Formula, Symmetry, Theory, Ionization potential [eV]
Mg2TeSe(11-28) slab, P63/mmc, r2SCAN+rVV10, 4.87
ZnZr2WO8(110) slab, P-1, r2SCAN, 7.74